Simulation summary

Task: estimate the hybrid DFT (HSE06) result for NiCu₁₆ZnGe₆ (Pm).
Answer: net magnetic moment μ 0.00 Bohr magnetons per atom